| Crystal | Case | Method | Remark | one-third of the trace of the ¹⁷O hyperfine tensor [MHz] | Oxygen-17 principal hyperfine parameter A of smallest magnitude [MHz] | Oxygen-17 principal hyperfine parameter A of intermediate magnitude [MHz] | Principal ¹⁷O hyperfine coupling constant of largest magnitude [MHz] |
|---|---|---|---|---|---|---|---|
| low-density non-crystalline InGaZnO4 (mass density 5.24 g/cm³) | O atom (neighbours Ga at 1.84 Å (which has 4 O), Zn at 1.86 Å (3 O), In at 2.17 Å (4 O); 2.33 Å from the defect) at an O vacancy (charge +1; the missing O was bonded to 1 In and 3 Zn; nearest metals In at 1.9 Å, Zn at 2.3 Å, Zn at 2.3 Å, Zn at 2.5 Å and Ga at 3.8 Å) | r²SCAN | not checked against measurements; a learned potential made the glass; this form is never the stable one in HSE06 | -82.0 | -72.0 | -72.0 | -101 |